DFT results

Y2Co3Ru (space group P63/mmc)
functional: r2SCAN meta-GGA
CIELAB lightness L*: 80
CIELAB a*: 2
CIELAB b*: -3
chroma C*: 3